DFT results

Bi replacing As at the Ga-core Frank partial of vacancy type in GaAs [F-43m, cubic] (partial with b = 1/3⟨111⟩ bounding a (111) stacking fault, ξ ∥ ⟨110⟩, lowest-energy core of those found, 1 defect per 16.0 Å of line length) was studied in r2SCAN meta-GGA, where its nearest-neighbor distance of Bi at the dislocation core, charge state 0 equals 2.71 angstrom, its q_Löwdin(Bi) at the dislocation core, defect charge q = 0 equals 0.17 e, its distance of the lowest-energy site from the dislocation core centre, charge state 0 equals 5.3 angstrom and its Voronoi excess volume, before segregation, of its most favourable core site at charge 0 equals 14.7 %.

Within DFT (PBEsol), Bi on Pt's site at the 1/2⟨110⟩ 60° dislocation in Pt [Fm-3m] (Burgers vector 1/2⟨110⟩, line along ⟨110⟩, glide plane (111), one defect per 8.3 Å of line) is found to have a shortest interatomic distance to Bi at the core of 2.75 angstrom, a Loewdin partial charge of the bismuth atom at the dislocation core of 0.08 e, a distance from the dislocation core center to the most stable site of 2.2 angstrom and an excess Voronoi volume of its most stable site in the clean dislocation core of 7.7 %.